Within r²SCAN+rVV10, C6N6O3 in P21 (+0.75% biaxial strain in the (001) plane) (remark: doubtful: the cell may not be fully relaxed) is found to have an electron effective mass of 2.53 electron masses.

SnAsS3 in R-3, rhombohedral was studied in TASK, where its electron effective mass equals 0.78 electron masses.